Calculated properties

compound	space group	case	theory	remark	E$_{vac}$ − E$_{VBM}$ [eV]	experimental value
In$_2$GaAs$_3$(11$\bar{2}$0) surface	P3m1, #156	film 6.3 angstroms in thickness	PBEsol	-	4.97	-
AgInTe2	R3m	(11-20) surface, 6.6 Å film	PW91	-	4.69	-
ZrNCl (zirconium nitride chloride)	R$\bar{3}$m, #166	sheet, number of layers: 1	vdW-DF-C09	-	6.70	-
PbSnO$_2$	P4/nmm, #129	sheet, number of layers: 1	PBE0@PBE	doubtful	5.37	-
ordered BiSbS$_{1.5}$Te$_{1.5}$	-	sheet	HSE06	-	5.86	-
Bi2Te3	R-3m	sheet, 1 layer	TPSS	-	5.43	Bi2Te3 (R-3m): ionisation energy 5.3 eV (photoemission threshold)
chalcopyrite silver indium selenide(110) surface	-	film 4.4 angstroms in thickness	LDA	-	5.95	-
HfGeO$_4$ (hafnium germanate)	I4$_1$/a, #88	(001) facet, film 5.3 angstroms in thickness	r2SCAN	-	7.77	-
Ga$_3$PAs$_2$(010) surface	Imm2, #44	film 6.0 angstroms in thickness	LDA	-	5.26	-
MgO (magnesium oxide)	Fm$\bar{3}$m, #225	(001) facet, film 12.8 angstroms in thickness	PBE	-	5.23	MgO (Fm-3m): ionisation energy 6.7 eV (MIES)
BiSb3Se2Te4	Cm	sheet, 1 layer	PBE+D3(BJ)	-	4.99	-
MgHg2Te3	I-4m2	(100) surface, 9.2 Å film	PBEsol	-	5.21	-
Ga5As4Sb	R3m	(11-20) surface, 8.3 Å film	AM05	-	4.75	-
romarchite (tin monoxide)	-	sheet, 3-layer slab	PBEsol+D3	-	4.21	SnO (P4/nmm): ionisation energy 4.65 eV (film, p-type, measured in air, photoelectron spectroscopy in air)
Ga$_2$S$_3$ (gallium(III) sulfide)	Imm2, #44	(100) facet, film 9.1 angstroms in thickness	PBEsol+D3	-	5.83	-
TiWO$_5$(100) surface	Pmn2$_1$, #31	film 9.4 angstroms in thickness	PBE	-	6.21	-
Pb$_6$S$_5$Se(100) surface	C2/m, #12	film 6.4 angstroms in thickness	PBE	-	4.35	-
SnSe$_2$ (tin diselenide)	I$\bar{4}$2d, #122	(110) facet, film 17.8 angstroms in thickness	PBE	-	6.12	-
Sn3STe2	P-3m1	(10-10) surface, 15.0 Å film	HSE03	doubtful: the step to a band edge, which was taken from another method's bands, may not hold here	4.33	-
YInB$_2$N$_4$(010) surface	Cm, #8	film 4.3 angstroms in thickness	HSE06@PBE	-	4.92	-
GeC	P63/mmc	sheet, 3 layers	HSE06	-	5.33	-
ZrSnS$_4$	P2/m, #10	sheet, number of layers: 1	HSE06	-	7.24	-
ordered ZnSe$_{0.5}$Te$_{0.25}$S$_{0.25}$(100) surface	I$\bar{4}$2m, #121	film 14.2 angstroms in thickness	PBEsol	-	4.77	-
xenotime-type lutetium phosphate(110) surface	-	film 4.8 angstroms in thickness	PBEsol	-	7.54	-
InGaP2	Pmn21	(100) surface, 4.0 Å film	PBE+D3(BJ)	-	5.51	-
ordered Hf$_{0.5}$Zr$_{0.5}$S$_{0.5}$SeTe$_{0.5}$	-	sheet	r2SCAN+rVV10	-	5.35	-
HfO$_2$ (hafnium oxide)	-	(010) film, approximately 8 Å thick, with W on the outermost Hf sites	PBEsol	-	5.51	-
ZrO2	P42/nmc	(100) surface, 3.6 Å film	PBE	-	6.26	-
Ca2NF	R-3m	(11-20) surface, 3.5 Å film	PBE	-	2.59	-
ordered Hf$_{0.5}$Zr$_{0.5}$O$_2$(010) surface	P2$_1$/m, #11	film 3.6 angstroms in thickness	PBEsol	-	6.14	-
In4TeSeS2	Cm	sheet, 1 layer	r2SCAN+D3(BJ)	doubtful	5.88	-
SnSi$_2$Ge$_3$(100) surface	I$\bar{4}$m2, #119	4.0 Å film with H-terminated surfaces	PBE	-	4.72	-